Computed values

When a Zn atom (bonded to 4 O; 3.31 Å from the defect) at interstitial H (charge -1; as H on metal; nearest metals Zn at 1.6 Å, In at 1.8 Å, Zn at 2.3 Å, Zn at 3.3 Å and In at 3.4 Å) in amorphous InZnO_x (In/Zn = 1/2) is calculated with LAK on r2SCAN geometries (remark: such values missed their lab check; a learned potential made the glass; usually not the lowest form at this charge), the ⁶⁷Zn NMR quadrupolar coupling parameter C_Q is 17.5 MHz.
When a Zn atom (bonded to 4 O; 3.47 Å from the defect) at interstitial H (charge -1; as H on metal; nearest metals In at 1.9 Å, Ga at 1.9 Å, Zn at 2.0 Å, Ga at 3.1 Å and Ga at 3.3 Å) in non-crystalline In–Ga–Zn oxide with [In]:[Ga]:[Zn] = 1:3:2 is calculated with HSE06 on r2SCAN geometries (remark: such values missed their lab check; a learned potential made the glass; usually not the lowest form at this charge), the ⁶⁷Zn NMR quadrupolar coupling parameter C_Q is -18.2 MHz.
We ran r2SCAN meta-GGA on a Zn atom (bonded to 6 O at 1.91 to 2.27 Å) in non-crystalline In–Ga–Zn oxide with [In]:[Ga]:[Zn] = 2:1:3 (pristine structure from quench run 3) (remark: such values missed their lab check; a learned potential made the glass) and found that its ⁶⁷Zn NMR quadrupolar coupling parameter C_Q is -26.0 MHz and its electric field gradient asymmetry parameter is 0.20.
We ran HSE06 on r2SCAN geometries on a Zn atom (neighbours O at 1.85, 1.86, 2.13 and 2.15 Å; nearest metal Zn at 2.77 Å; 2.11 Å from the defect) at an O vacancy (charge +2; the missing O was bonded to 1 In and 2 Zn; nearest metals Zn at 2.0 Å, Zn at 2.1 Å, In at 2.2 Å, Zn at 3.4 Å and Zn at 3.6 Å) in amorphous InZnO_x (In/Zn = 1/1) (remark: such values missed their lab check; a learned potential made the glass) and found that its ⁶⁷Zn NMR quadrupolar coupling parameter C_Q is -41.8 MHz and its electric field gradient asymmetry parameter is 0.21.
We ran r2SCAN meta-GGA on a Zn atom (bonded to 4 O; 3.57 Å from the defect) at interstitial H (charge -1; as a hydroxyl; nearest metals Zn at 2.2 Å, Zn at 2.5 Å, Ga at 2.7 Å, Ga at 2.8 Å and Ga at 3.0 Å) in amorphous GaZnO_x (Ga/Zn = 1/1) (remark: such values missed their lab check; a learned potential made the glass; metals trap two of the electrons) and found that its ⁶⁷Zn NMR quadrupolar coupling parameter C_Q is 23.6 MHz and its electric field gradient asymmetry parameter is 0.76.
We ran HSE06 on r2SCAN geometries on a Zn atom (bonded to 4 O at 1.92 to 2.01 Å) in amorphous In-Zn oxide (In:Zn = 1:3) (defect-free, quenched sample 7) (remark: such values missed their lab check; a learned potential made the glass) and found that its ⁶⁷Zn NMR quadrupolar coupling parameter C_Q is 14.8 MHz.
We ran r2SCAN meta-GGA on a Zn atom (bonded to 5 O; to 4 O without the defect; 2.69 Å from the defect) at interstitial H (charge -1; as a hydroxyl; nearest metals Zn at 2.4 Å, Ga at 2.5 Å, In at 2.6 Å, Zn at 2.7 Å and Zn at 2.7 Å) in non-crystalline In–Ga–Zn oxide with [In]:[Ga]:[Zn] = 1:4:1 (remark: such values missed their lab check; a learned potential made the glass; it may ionize in a larger cell; metals trap two of the electrons, and in HSE06 such forms are almost never as stable as charge +1) and found that its ⁶⁷Zn NMR quadrupolar coupling parameter C_Q is -8.5 MHz and its electric field gradient asymmetry parameter is 0.75.
We ran LAK on r2SCAN geometries on a Zn atom (with a share of the trapped electrons; neighbours O at 1.95, 2.01 and 2.07 Å; nearest metal Ga at 2.41 Å; 1.89 Å from the defect) at an O vacancy holding one H (charge -1; as H on metal; the missing O was bonded to 1 In, 1 Ga and 1 Zn; nearest metals Ga at 1.8 Å, Zn at 1.9 Å, Zn at 2.5 Å, In at 2.7 Å and Ga at 3.6 Å) in amorphous In-Ga-Zn oxide (In:Ga:Zn = 2:1:2) (remark: such values missed their lab check; a learned potential made the glass; it may ionize in a larger cell; metals trap two of the electrons, and in HSE06 such forms are almost never as stable as charge +1) and found that its ⁶⁷Zn NMR quadrupolar coupling parameter C_Q is -20.0 MHz and its electric field gradient asymmetry parameter is 0.51.
When a Zn atom (bonded to 4 O at 1.89 to 2.09 Å) in amorphous GaZnO_x (Ga/Zn = 1/2) (pristine structure from quench run 5) is calculated with r2SCAN meta-GGA (remark: such values missed their lab check; a learned potential made the glass), the ⁶⁷Zn NMR quadrupolar coupling parameter C_Q is 24.9 MHz and the electric field gradient asymmetry parameter is 0.57.
When a Zn atom (bonded to 4 O at 1.89 to 2.15 Å) in amorphous InZnO_x (In/Zn = 5/1) (pristine structure from quench run 5) is calculated with r2SCAN meta-GGA (remark: such values missed their lab check; a learned potential made the glass), the ⁶⁷Zn NMR quadrupolar coupling parameter C_Q is 23.6 MHz and the electric field gradient asymmetry parameter is 0.50.
When a Zn atom (bonded to 4 O; to 5 O without the defect; 3.10 Å from the defect) at an O vacancy with one H 2.4 Å away (charge -1; as H on metal; the missing O was bonded to 1 In, 1 Ga and 2 Zn; the metals nearest to the vacant site are In at 1.7 Å, In at 1.9 Å, Ga at 2.5 Å, In at 2.5 Å and In at 3.4 Å) in non-crystalline In–Ga–Zn oxide with [In]:[Ga]:[Zn] = 3:2:1 is calculated with HSE06 on r2SCAN geometries (remark: such values missed their lab check; a learned potential made the glass; it may ionize in a larger cell; metals trap two of the electrons, and in HSE06 such forms are almost never as stable as charge +1), the ⁶⁷Zn NMR quadrupolar coupling parameter C_Q is -19.6 MHz.
We ran r2SCAN meta-GGA on a Zn atom (neighbours O at 1.95, 1.99 and 2.03 Å; H at 1.65 Å; nearest metal Ga at 2.74 Å; 1.65 Å from the defect) at an O vacancy with one H 2.1 Å away (charge -1; as H on metal; the missing O was bonded to 2 Ga and 1 Zn; the metals nearest to the vacant site are Ga at 1.4 Å, Ga at 1.4 Å, Zn at 1.9 Å, Ga at 3.8 Å and In at 3.8 Å) in reduced-density amorphous InGaZnO4 (ρ = 5.24 g cm⁻³) (remark: such values missed their lab check; a learned potential made the glass; metals trap two of the electrons, and in HSE06 such forms are almost never as stable as charge +1) and found that its ⁶⁷Zn NMR quadrupolar coupling parameter C_Q is 15.7 MHz and its electric field gradient asymmetry parameter is 0.85.
We ran r2SCAN meta-GGA on a Zn atom (bonded to 4 O at 1.91 to 2.05 Å) in amorphous GaZnO_x (Ga/Zn = 2/1) (pristine structure from quench run 4) (remark: such values missed their lab check; a learned potential made the glass; the sign means little, as η is near 1) and found that its ⁶⁷Zn NMR quadrupolar coupling parameter C_Q is -16.2 MHz and its electric field gradient asymmetry parameter is 0.94.
We ran LAK on r2SCAN geometries on a Zn atom (bonded to 5 O; to 4 O without the defect; 3.19 Å from the defect) at interstitial H (charge -1; as a hydroxyl; nearest metals Ga at 2.3 Å, Zn at 2.4 Å, Ga at 2.6 Å, Ga at 3.1 Å and Zn at 3.2 Å) in amorphous Ga-Zn oxide (Ga:Zn = 5:1) (remark: such values missed their lab check; a learned potential made the glass; metals trap two of the electrons) and found that its ⁶⁷Zn NMR quadrupolar coupling parameter C_Q is 13.7 MHz.
We ran HSE06 on r2SCAN geometries on a Zn atom (bonded to 4 O at 1.94 to 2.10 Å) in non-crystalline In–Ga–Zn oxide with [In]:[Ga]:[Zn] = 1:3:6 (pristine structure from quench run 7) (remark: such values missed their lab check; a learned potential made the glass) and found that its ⁶⁷Zn NMR quadrupolar coupling parameter C_Q is 25.0 MHz.
When a Zn atom (bonded to 3 O; to 4 O without the defect; 2.72 Å from the defect) at an O vacancy holding two H (charge 0; as two H on metals; the missing O was bonded to 2 Ga and 1 Zn; nearest metals Ga at 1.7 Å, Zn at 2.6 Å, Ga at 2.6 Å, Ga at 3.1 Å and Ga at 3.1 Å) in non-crystalline In–Ga–Zn oxide with [In]:[Ga]:[Zn] = 1:2:1 is calculated with r2SCAN meta-GGA (remark: such values missed their lab check; a learned potential made the glass; includes a lasting rearrangement of the glass), the ⁶⁷Zn NMR quadrupolar coupling parameter C_Q is 44.5 MHz and the electric field gradient asymmetry parameter is 0.18.
We ran r2SCAN meta-GGA on a Zn atom (bonded to 5 O; to 4 O without the defect; 2.34 Å from the defect) at an O vacancy with one H 3.7 Å away (charge -1; as H on metal; the missing O was bonded to 2 In and 2 Zn; the metals nearest to the vacant site are Zn at 1.8 Å, In at 2.0 Å, Zn at 2.3 Å, In at 2.7 Å and In at 3.4 Å) in amorphous In-Ga-Zn oxide (In:Ga:Zn = 5:1:6) (remark: such values missed their lab check; a learned potential made the glass; it may ionize in a larger cell; metals trap two of the electrons, and in HSE06 such forms are almost never as stable as charge +1) and found that its ⁶⁷Zn NMR quadrupolar coupling parameter C_Q is 33.5 MHz and its electric field gradient asymmetry parameter is 0.29.
When a Zn atom (with a share of the trapped electrons; neighbours O at 1.98, 2.04 and 2.07 Å; nearest metal Zn at 2.60 Å; 1.57 Å from the defect) at an O vacancy (charge 0; the missing O was bonded to 4 Zn; nearest metals Zn at 1.6 Å, Zn at 1.9 Å, Zn at 1.9 Å, Zn at 3.0 Å and In at 3.6 Å) in amorphous In-Ga-Zn oxide (In:Ga:Zn = 1:1:4) is calculated with HSE06 on r2SCAN geometries (remark: such values missed their lab check; a learned potential made the glass), the ⁶⁷Zn NMR quadrupolar coupling parameter C_Q is 14.8 MHz and the electric field gradient asymmetry parameter is 0.88.
When a Zn atom (bonded to 4 O and 1 H; to 4 O without the defect; 1.79 Å from the defect) at interstitial H (charge -1; as H on metal; nearest metals Zn at 1.6 Å, Zn at 1.8 Å, Zn at 3.0 Å, Zn at 3.6 Å and Ga at 3.7 Å) in non-crystalline In–Ga–Zn oxide with [In]:[Ga]:[Zn] = 3:1:2 is calculated with HSE06 on r2SCAN geometries (remark: such values missed their lab check; a learned potential made the glass; usually not the lowest form at this charge; includes a lasting rearrangement of the glass), the ⁶⁷Zn NMR quadrupolar coupling parameter C_Q is -23.9 MHz.
When a Zn atom (bonded to 4 O; 3.45 Å from the defect) at an O vacancy holding one H (charge +1; as H on metal; the missing O was bonded to 4 Zn; nearest metals Zn at 1.6 Å, Zn at 2.0 Å, Zn at 2.1 Å, Zn at 2.9 Å and Zn at 3.5 Å) in amorphous GaZnO_x (Ga/Zn = 1/5) is calculated with HSE06 on r2SCAN geometries (remark: such values missed their lab check; a learned potential made the glass), the ⁶⁷Zn NMR quadrupolar coupling parameter C_Q is 13.4 MHz.
When a Zn atom (bonded to 4 O; 2.57 Å from the defect) at an O vacancy holding two H (charge +2; as one H on metal and a hydroxyl; the missing O was bonded to 2 In, 1 Ga and 1 Zn; nearest metals In at 2.2 Å, Zn at 2.2 Å, In at 2.3 Å, Ga at 2.3 Å and In at 3.4 Å) in non-crystalline In–Ga–Zn oxide with [In]:[Ga]:[Zn] = 5:1:3 is calculated with r2SCAN meta-GGA (remark: such values missed their lab check; a learned potential made the glass), the ⁶⁷Zn NMR quadrupolar coupling parameter C_Q is -13.9 MHz and the electric field gradient asymmetry parameter is 0.69.
We ran HSE06 on r2SCAN geometries on a Zn atom (bonded to 4 O; 3.20 Å from the defect) at two interstitial H from a split H2 (charge 0; as one H on metal and a hydroxyl; the metals nearest to either H are Zn at 1.6 Å, Zn at 2.4 Å, Zn at 2.5 Å, In at 2.6 Å and In at 2.7 Å) in amorphous InZnO_x (In/Zn = 1/5) (remark: such values missed their lab check; a learned potential made the glass; includes a lasting rearrangement of the glass) and found that its ⁶⁷Zn NMR quadrupolar coupling parameter C_Q is 27.9 MHz.
We ran HSE06 on r2SCAN geometries on a Zn atom (bonded to 4 O; 3.89 Å from the defect) at an O vacancy with one H 3.3 Å away (charge -1; as H on metal; the missing O was bonded to 3 In and 1 Zn; the metals nearest to the vacant site are In at 1.8 Å, In at 1.9 Å, In at 2.0 Å, In at 3.4 Å and In at 3.5 Å) in amorphous In-Zn oxide (In:Zn = 2:1) (remark: such values missed their lab check; a learned potential made the glass; metals trap two of the electrons, and in HSE06 such forms are almost never as stable as charge +1) and found that its ⁶⁷Zn NMR quadrupolar coupling parameter C_Q is -21.5 MHz.